YCuPb (P63mc, #186), r2SCAN structure / LAK / ρλ along the a axis at constant λ 65.6 ×10⁻¹⁶ Ω m² / c-axis ρ₀λ figure of merit in the constant-mean-free-path approximation 139 ×10⁻¹⁶ Ω m² / ρλ (constant λ, from direction-averaged σ) 79.7 ×10⁻¹⁶ Ω m²
skutterudite-type nickel triphosphide, r2SCAN structure / r²SCAN / ρ₀ × λ, isotropic constant electron mean free path 21.2 ×10⁻¹⁶ Ω m²
Heusler Ni2NbGa (Fm-3m, #225), r2SCAN structure / r²SCAN + spin-orbit coupling (remark: the lattice has imaginary phonons at 295 K in one or more functionals) / ρ₀ × λ, isotropic constant electron mean free path 12.5 ×10⁻¹⁶ Ω m²
B20 rhenium monosilicide, r2SCAN structure / r²SCAN / ρ₀ × λ, isotropic constant electron mean free path 13.2 ×10⁻¹⁶ Ω m²